Computed values

- gas-phase reaction CH4 → CH3 + H: CCSD(T)//PBE0-D3(BJ) ΔH$_{diss}$(298 K) of the bond 436.2 kJ mol⁻¹
- bare (0001)-oriented ruthenium surface, N atom (in NH; bonded to H, and to 3 Ru of the surface) of the adsorbed product of the step NH2* → NH* + H* (earlier: NH2 is adsorbed alone), surface concentration Γ = 0.99 nm⁻²: PBEsol ΔSCF on r²SCAN+rVV10 geometries (remark: not checked against measurements; the product may have lower forms) N 1s chemical shift from nitrogen bonded to 3 H in the free NH$_{3}$ molecule, vacuum-referenced by adding the adsorbate-free surface's work function -2.48 eV
- amorphous GeSe2, reaction Se-Se + HF → Se-F + H-Se of one molecule with one Se-Se bond, mean over 2 typical bonds: PBE0-D3(BJ) on r²SCAN+rVV10 geometries (remark: barely checked against measurements; a learned potential made the glass; probably about 0.2 eV too low, to judge by coupled cluster on molecules; many such bonds gave no path; at some sites the attacked bond doesn't fully break; at some sites a higher saddle may lie on the way) ΔE‡ (relative to the separated gas molecule and glass) 2.15 eV, activation barrier ΔE‡ referenced to the molecule's most stable precursor state at the bond 2.47 eV
- bare (111)-oriented aluminum surface, surface Al atom (bonded to 9 Al, and to C of the adsorbate; level with the adsorbate-free surface's top heavy atom) beside the adsorbed product of the step Ru(dmbd)(CO)3 → Ru(dmbd)(CO)2* + CO* (dmbd = 2,3-dimethylbutadiene), surface concentration Γ = 0.91 nm⁻²: r²SCAN on r²SCAN+rVV10 geometries (remark: the product may have lower forms) Bader effective charge of aluminum in the ground state 0.63 e, net Bader charge of the core-ionized aluminum atom, core-hole charge included -0.70 e
- gas-phase reaction WO2I2 + SiH4 → WO2HI + SiH3I: transition-state theory on ωB97M(2)//PBE0-D3(BJ) (remark: not checked against measurements) log10 of the pseudo-first-order rate constant in s⁻¹ at 100 Pa of co-reactant and 200 °C -10.1, log10 of the pseudo-first-order rate constant in s⁻¹ at 100 Pa of co-reactant and 300 °C -7.8, log10 of the pseudo-first-order rate constant in s⁻¹ at 100 Pa of co-reactant and 400 °C -6.2
- the aqueous cleavage of the Si-Si bond of SiH(SiH3)2-SiH3 (a cluster model of silicon) by NH2O⁻, 3 further explicit waters, etchant at 1 mol/L, associative path: ωB97M-V/SMD//B3LYP-D4 (remark: this method missed its lab check) Δ‡G at 25 °C (greatest increase from the reactants or any preceding local minimum) 65.2 kJ mol⁻¹, log₁₀(k$_{TST}$/s⁻¹) per bond (25 °C, [etchant] = 1 M) 1.4, common logarithm of the per-bond second-order rate constant k$_{2}$ in L mol⁻¹ s⁻¹ (Eyring theory, 25 °C, infinite dilution) 1.4
- CH$_{2}$ on Hf/N-terminated HfN(100): RPBE//rev-vdW-DF2 (remark: the same calculation in rev-vdW-DF2 missed its lab check; the program warned about an electronic state) formation energy (reference species: CH$_{4}$(g), H$_{2}$(g)) 1.37 eV
- oxygen-modified ML MoS$_{2}$ (11.5 S/nm² replaced, each by 2 O), lateral cell area of 1.40 nm²: HSE06//r²SCAN+rVV10 (remark: a rebuilt layer, which a real surface needn't reach) valence band maximum of the slab relative to vacuum -7.61 eV, slab E$_{C}$ relative to the vacuum level -6.16 eV
- the reaction BHOC(CH3)(CHC(CH3)(O))* → BOC(CH3)(CHC(CH3)(O))* + H* on Co(0001): optB88-vdW//rev-vdW-DF2 (remark: not checked against measurements) ΔE$_{rxn}$ (species adsorbed separately) 0.06 eV
- bare Ir(111), surface Ir atom (bonded to 9 Ir, and to Hf of the adsorbate; level with the adsorbate-free surface's top heavy atom; one of 3 alike) beside reacted HfI4 (split into HfI3 (on Ir) and I (on Ir)), coverage 0.98 per nm²: r²SCAN+rVV10 (remark: other products may be lower) length of the shortest iridium–iridium bond 2.65 angstrom, length of the longest iridium–iridium bond 2.79 angstrom, iridium–hafnium bond distance to the adsorbate 2.62 angstrom
- (100) germanium with a 2×1 dimer reconstruction and every dimer atom singly H-terminated, etch step (*Ge)2(*GeH)GeF + HF(g) + H2O(g) → (*Ge)2GeF2 + *GeH2 + H2O(g) (HF breaking the Ge-Ge dimer bond, with H2O as the proton's relay), periodic slab with a lateral area of 1.28 nm²: r²SCAN+rVV10 (remark: its k-points omit Γ, so the gap may be too wide) slab LUMO energy vs. vacuum after reaction, with any gas-phase product removed -3.79 eV
- an O vacancy with added 2 F near the interface of monoclinic HfO2(001) on amorphous SiO2, 0.2 Å into the monoclinic HfO2 from interface 1: HSE06 (remark: one site in one model) net magnetic moment (spin only) in charge state 0 0.00 μ_B